YZrPt2 (space group Amm2), (010) surface, 3.5 Å film; PBEsol; work function φ 2.9 eV
ordered Sc0.6In0.4N (space group C2/m); PET-MAD-S 1.6 (machine-learned potential); formation energy from the elements -1.3 eV per atom
PtPdSi2 (space group Pmc21); PBEsol; density of states within about 0.2 eV of the Fermi energy 0.275 states/eV per atom
MnFe5 (space group C2/m), (100) surface, 13.6 Å film; PBEsol; specific surface energy 3.1 J/m2